According to transition-state theory on rev-vdW-DF2//r2SCAN+rVV10, the reaction O-H* + Hf(MeCp)2Me2 → O-Hf(MeCp)2Me* + CH4 (Hf(MeCp)2Me2 = dimethylbis(methylcyclopentadienyl)hafnium) at a full inhibitor layer of acetic acid (bound by AcOH + OH* → C2H3O2* + H2O; 3.4 per nm²), less one molecule per cell, on amorphous SiO2 with 4.1 OH per nm² (1.45 nm² cell, gas at 10 Pa) (remark: not checked against measurements; an unconfirmed saddle; one patch of a glass that a learned potential made; the separated products may be too high; the slab has a lower form; with estimated vibrations) has a base-10 logarithm of the per-site net rate in s⁻¹ at 150 °C, assuming no competing reactions of -3.9, a base-10 logarithm of the per-site net rate in s⁻¹ at 250 °C, assuming no competing reactions of -3.8 and a base-10 logarithm of the per-site net rate in s⁻¹ at 350 °C, assuming no competing reactions of -3.7.